monoclinic Hg3TeSe2(33-1) [Cc, monoclinic]
functional: r2SCAN+rVV10
specific surface energy: 0.29 J m-2

Rb2ZrTe3 [P21/c], (20-1) surface
functional: r2SCAN+rVV10
specific surface energy: 0.39 J m-2

L12 TaRh3(110)
functional: PBEsol
specific surface energy: 3.09 J m-2

Ca3Al2O6 [P1], (001) surface
functional: r2SCAN
specific surface energy: 0.78 J m-2

triclinic Y16Mo15O44(AsO4) [P-1, triclinic], (10-1) facet
functional: r2SCAN+U
specific surface energy: 1.51 J m-2

monoclinic Na2UTiO6(010) [P21/c, monoclinic]
functional: r2SCAN
specific surface energy: 0.84 J m-2

orthorhombic Hf3PdC(130) [Cmcm, orthorhombic]
functional: r2SCAN
specific surface energy: 1.97 J m-2

LaCu3Al2 [Cmmm], (201) surface
functional: r2SCAN
specific surface energy: 1.37 J m-2

hexagonal Mn10Pb3Sn3(10-12) [P-62m, hexagonal]
functional: r2SCAN
specific surface energy: 0.58 J m-2

orthorhombic CdGaSnSb3(011) [Imm2, orthorhombic]
functional: r2SCAN+rVV10
specific surface energy: 0.56 J m-2

tetragonal FeCo4Al3(111) [P4/mmm, tetragonal]
functional: r2SCAN
specific surface energy: 2.57 J m-2

tetragonal Tb2HfAl9(110) [P4/mmm, tetragonal]
functional: r2SCAN
specific surface energy: 1.36 J m-2